{"formula": "hexagonal La3Co3Sb", "sg": "No. 176", "case": "germanium at the antimony position, 1 of 4 replaced", "xc": "HSE12s", "remark": "doubtful: the cell isn't fully relaxed", "DOS within ~0.4 eV of EF [states/eV per atom]": 0.604, "spin polarization near EF [%]": 3.20, "M_tot per cell [μB]": 17.43, "maximum local spin moment [μB]": 2.399}